Simulation summary

Q: What does r2SCAN meta-GGA give for Cd$_{2}$OTe [I-42d, No. 122] (at a temperature of 300 K)?
A: The median heat-carrier MFP is 47 nm, the v$_{median}$ of heat-carrying phonons is 1.5 km s⁻¹ and the median τ of heat-carrying phonons is 28 ps.

Task: estimate the r2SCAN meta-GGA result for titanyl sulfate [Pnma, No. 62].
Answer: formation energy relative to the convex hull 6 meV atom⁻¹, crystal binding energy relative to isolated atoms 5.33 eV per atom and volumetric mass density 2.76 g/cm^3
Measurements on TiO(SO4) (orthorhombic, Pmn21) find a density of 2.96 g/cm³.